Y₂AuP₂O (space group C2/m, No. 12), S at the O position, site fraction 1/6 by HSE06 (remark: doubtful: the average over energy may be far from the value at the Fermi level itself, and can even change the other way) → mean density of states in a window of roughly ±0.4 eV centred on EF 0.035 states/eV per atom
BeZnTeS (space group Cm) by PET-OMat-S (machine-learned potential) → cell volume per atom 21 Å3/atom